compound & space group & case & functional & remark & surface energy [J/m2] \\
\hline
trigonal Gd$_{2}$RuO$_{6}$ & P-3, #147 & (20-21) facet & DFT (r2SCAN) & - & 0.95 \\
rhombohedral ordered Hf$_{0.5}$Ti$_{0.5}$N & R-3m, #166 & (10-14) facet & DFT (r2SCAN) & - & 1.56 \\
monoclinic Co$_{19}$Si$_{8}$B$_{4}$ & C2, #5 & (010) facet & DFT (r2SCAN) & - & 2.55 \\
hexagonal MgPt$_{2}$Si & P6$_{3}$/mmc, #194 & (10-16) facet & DFT (r2SCAN) & - & 1.43 \\
FeO(NO3) & Pna21 & (110) surface & r2SCAN+U+rVV10 & perhaps lowered by a distortion & 0.20 \\
monoclinic Hf$_{3}$Cu$_{4}$Sn$_{4}$ & Cm, #8 & (100) facet & DFT (r2SCAN) & - & 1.38 \\
cubic FeRuIrGe & F-43m, #216 & (211) facet & DFT (r2SCAN) & - & 1.96 \\
CdZn2F6 & Pbcn & (310) surface & DFT (r2SCAN) & - & 0.63 \\
orthorhombic TaWMoAl & Pmmm, #47 & (102) facet & DFT (r2SCAN) & - & 2.93 \\
ThP2O7 & Pca21 & (100) surface & DFT (r2SCAN) & - & 0.61 \\
monoclinic Li$_{8}$HgSn$_{11}$Br$_{32}$ & C2/m, #12 & (11-1) facet & DFT (r2SCAN) & - & 0.07 \\
tetragonal BaY$_{2}$Te$_{4}$ & I-42d, #122 & (103) facet & r2SCAN+rVV10 & - & 0.64 \\
hexagonal Co$_{4}$SiSb$_{2}$ & P6$_{3}$/mmc, #194 & (0001) facet & DFT (r2SCAN) & - & 1.13 \\
rhombohedral MgTi$_{6}$Ru$_{7}$ & R-3, #148 & (21-31) facet & DFT (r2SCAN) & - & 2.80 \\
rhombohedral Ca$_{4}$MgTe$_{5}$ & R-3m, #166 & (0001) facet & r2SCAN+rVV10 & - & 0.64 \\
tetragonal Ba$_{5}$Ge$_{3}$ & I4/mcm, #140 & (103) facet & DFT (r2SCAN) & - & 0.53 \\
cubic Rh$_{2}$FeIn & Fm-3m, #225 & (331) facet & DFT (r2SCAN) & - & 1.78 \\
rhombohedral BaSrPt & R-3m, #166 & (0001) facet & r2SCAN+rVV10 & - & 0.30 \\
cubic Nb$_{3}$OsO & Im-3, #204 & (310) facet & DFT (r2SCAN) & - & 1.89 \\
triclinic BaSrC$_{3}$ & P-1, #2 & (02-1) facet & r2SCAN+rVV10 & - & 0.72 \\
NaNbSeS & P63mc & (11-20) surface & r2SCAN+rVV10 & - & 1.20 \\
rhombohedral KBe$_{6}$I$_{13}$ & R-3, #148 & (21-31) facet & r2SCAN+rVV10 & - & 0.26 \\
rhombohedral CaZrO$_{3}$ & R-3, #148 & (10-17) facet & DFT (r2SCAN) & - & 1.07 \\
tetragonal SrTa$_{2}$O$_{6}$ & P4/m, #83 & (100) facet & DFT (r2SCAN) & perhaps lowered by a distortion & 1.58 \\
triclinic Mg$_{13}$InTe$_{7}$Se$_{7}$ & P1, #1 & (001) facet & DFT (r2SCAN) & - & 0.53 \\
tetragonal Co$_{2}$B & I4/mcm, #140 & (332) facet & DFT (r2SCAN) & - & 2.77 \\
trigonal Ti$_{4}$V$_{2}$O$_{9}$ & P-3c1, #165 & (0001) facet & DFT (r2SCAN) & - & 1.47 \\
orthorhombic LiMgMnIn$_{12}$Al$_{2}$As$_{16}$ & Fmm2, #42 & (111) facet & r2SCAN+rVV10 & - & 0.73 \\
AgSbO3 & F-43m & (100) surface & DFT (r2SCAN) & may be polar & 1.40 \\
tetragonal NiIn$_{3}$ & I4/mmm, #139 & (103) facet, treated as non-magnetic & RPBE & - & 0.47 \\
(SF6)(F2) & C2/c & (113) surface & r2SCAN+rVV10 & - & 0.09 \\
rhombohedral RhZr$_{2}$N$_{2}$Se$_{2}$ & R-3m, #166 & (10-17) facet & DFT (r2SCAN) & - & 0.77 \\